Computed values

formula  case  functional  remark  segregation energy from the same sort of site in bulk RuAl (negative if bound) (most stable site) [eV]
substitutional Cl on the Ru site at the Σ5(210)[001] symmetric tilt grain boundary of CsCl-type RuAl  0.84 at/nm² of solute  r²SCAN  not checked against measurements  -1.38